## L10 MnPd in P4/mmm, #123
PBE results
magnetic moment: 0.0 Bohr magnetons per atom

## MnHfF₆ in Pmn2₁, #31
r2SCAN+U results
magnetic moment: 0.0 Bohr magnetons per atom

## SrNiSi₂ in Cmcm, #63
PBE results
magnetic moment: 0.0 Bohr magnetons per atom

## Mn₄SiSe₂ in I4/mmm, #139
r2SCAN results
magnetic moment: 0.0 Bohr magnetons per atom

## Na₄Mn₃CdAs₄ in P-42m, #111
r2SCAN results
remark: the magnetic order is undecided
magnetic moment: 0.0 Bohr magnetons per atom

## Ca4Mn3O9 in Cm
r2SCAN results
magnetic moment: 0.0 Bohr magnetons per atom

## AgAsTeO6 in R3
r2SCAN results
magnetic moment: 0.0 Bohr magnetons per atom

## orthorhombic ruthenium diboride
r2SCAN results
magnetic moment: 0.0 Bohr magnetons per atom

## Mg₅Ag in R-3m, #166
r2SCAN results
magnetic moment: 0.0 Bohr magnetons per atom

## BaIrSi in P2₁3, #198
PBE results
magnetic moment: 0.0 Bohr magnetons per atom

## LaRuCuGa3 in P-6m2
r2SCAN results
magnetic moment: 0.0 Bohr magnetons per atom

## Ba2AgReO6 in C2/m
r2SCAN results
magnetic moment: 0.0 Bohr magnetons per atom

## IrO2F2 in P21/c
r2SCAN results
magnetic moment: 0.0 Bohr magnetons per atom

## CsCuMgSe₂ in I-4m2, #119
PBE results
magnetic moment: 0.0 Bohr magnetons per atom

## Rb₂W₃Mo₃S₆ in P-6, #174
r2SCAN results
magnetic moment: 0.0 Bohr magnetons per atom

## Ba₂DyGaS₅ in Cmc2₁, #36
PBE results
remark: 4f moments left out
magnetic moment: 0.0 Bohr magnetons per atom